First-principles data

K₂PbO₃ [Cmc2₁, no. 36], (311) surface plane by r2SCAN+rVV10 -> surface energy 0.64 J/m2
Ni₂AsTe₂ [P6₃/mmc, no. 194] by rev-vdW-DF2 -> energy of formation -0.25 eV/atom